Simulation summary

Compound	Case	Functional	Remark	Log10 of the permeability in mol/(m s Pa) (dilute gas, 25 °C, median over 5 cells)	Log10 of the permeability in mol/(m s Pa) (dilute gas, 200 °C, median over 5 cells)	Log10 of the permeability in mol/(m s Pa) (dilute gas, 400 °C, median over 5 cells)	Log10 of the permeability in mol/(m s Pa) (dilute gas, 900 °C, median over 5 cells)
a-SiO2 after densification	one H2 molecule	transition-state theory on r2SCAN on r2SCAN+rVV10 geometries	not checked against measurements; the glass is a bond-switching model; uncertain by an order of magnitude or more; a real film may be far more permeable	-28.8	-23.0	-20.0	-17.0